First-principles data

YTlGeBr6 [P312], (11-20) face, 3.6 Å film / DFT-HSE06 (remark: doubtful: the cell's symmetry or starting geometry may have kept it from a lower structure) / valence band maximum below the vacuum level 7.11 eV
wolframite-type InVO4 [P2/c], (001) surface, 7.4 Å film / PBEsol+U / valence band maximum below the vacuum level 6.35 eV